Simulation summary

Formula  Symmetry  System  Theory  Result
WPd2Ag  P4/mmm  (110) surface, 3.9 Å film  HSE  calculated band gap 0.00 eV
Cd5SSe4  I-4  (100) surface, 14.3 Å film  HSE  surface energy 0.62 J/m²